First-principles data

r2SCAN+rVV10//rev-vdW-DF2 run on reaction Ti(NH3)Cp2* → Ti(NH2)Cp2* + H* on N/Ti-terminated TiN(100) (remark: this method puts whole depositions too far uphill) finished: reaction energy for separately adsorbed reactants and products = -0.91 eV
ωB97M-V//ωB97X-D3(BJ) run on the gas-phase protolysis PtF6 + N2H4 → Pt(NH2NH)F5 + HF (remark: this method missed its lab check on transition metals' reaction enthalpies; a species has a lower, rearranged form; strong spin-orbit coupling is left out) finished: H(products) − H(reactants) at 298 K = -349.9 kJ mol⁻¹, reaction Gibbs free energy (T = 100 °C, p = 1 bar) = -355.7 kJ mol⁻¹, reaction Gibbs free energy (T = 200 °C, p = 1 bar) = -357.3 kJ mol⁻¹, reaction Gibbs free energy (T = 300 °C, p = 1 bar) = -359.3 kJ mol⁻¹, reaction Gibbs free energy (T = 400 °C, p = 1 bar) = -361.3 kJ mol⁻¹
r2SCAN-D4//ωB97X-D3(BJ) run on gas-phase dissociation GeF(hmds) → Ge(hmds) + F, hmds: bis(trimethylsilyl)amido (remark: not checked against measurements) finished: bond dissociation energy (BDE) at 0 K = 5.54 eV
r2SCAN with semicore states run on a-InGaZnO (In:Ga:Zn = 1:1:2), O atom (bonded to 1 In and 2 Ga at 1.87 to 2.11 Å), sample 7, generated by quenching, no defect introduced (remark: such values missed their lab check; a learned potential made the glass) finished: C_Q(¹⁷O) = 6.39 MHz
r2SCAN+rVV10 run on SiO2(101) (α-cristobalite) with 2.4 trimethylsiloxy groups and 2.4 OH per nm², reaction O-H* + InMe3 → O-InMe2* + CH4 (first ligand exchange), 1.63 nm² surface cell finished: TS bond length of the new H-C bond = 1.46 Å, TS bond length of the new In-O bond = 2.31 Å, TS bond length of the scissile O-H bond = 1.19 Å, TS bond length of the scissile In-C bond = 2.37 Å, TS imaginary frequency (lower bound) = 1181 cm⁻¹
PBEsol on r2SCAN geometries run on Si2 Ti1 in Cmcm, iridium diffusing by the vacancy mechanism, Si-site substitution plus Si vacancy, a < c < b cell convention, element-rich limits at the elemental phases or spontaneous vacancy onset, ignoring other compounds (remark: the same calculation in r2SCAN missed its lab check; diffusion in real samples may be far faster) finished: activation energy of diffusion with equilibrium vacancies, Ti-rich = 1.52 eV, activation energy of diffusion with equilibrium vacancies, Si-rich = 2.53 eV
harmonic transition-state theory on rev-vdW-DF2 run on the reaction CH3CH2OH* + F* → CH3CH2O* + HF* on Rh(111) precovered with 9.9 F per nm², 1.01 nm² cell (remark: this method missed its lab check on clean surfaces' barriers; an adsorbed state may be short-lived) finished: common logarithm of the rate constant of the back reaction in s⁻¹ per site, at 300 °C and unit coverages = 3.8
PBEsol + Kubo-Greenwood run on Co2 Si1 in Pnma, randomly placed Si vacancies, defect site fraction 6.2/100 overall, 19% on Si sites, FM initial guess, static ions, mean over x, y and z (remark: may be somewhat high, as the method gives the perfect crystal a resistivity too; unreliable and perhaps mostly an artifact, as the method gives even the perfect crystal a sizable resistivity; the host has few or slow carriers, so it may be off severalfold; any ferromagnetism of this host is weak, and may not be real; not fully relaxed) finished: ρ_0↑ (↑ = spin parallel to the starting moments) = 190 μΩ·cm, ρ_0↓ (↓ = spin antiparallel to the starting moments) = 300 μΩ·cm